Simulation summary

Crystal, Method, Transition-state energy relative to the adsorbed reactant [eV]
"SiHF_ad → SiH_ad + F_ad on RhSi(011) (MnP-type, Si-terminated, axes b < a < c)", RPBE//rev-vdW-DF2, 0.51